DFT results

Q: What does r2SCAN+rVV10 give for RaGdCuTe3 (No. 63)?
A: The energy of formation is -1.4 eV/atom.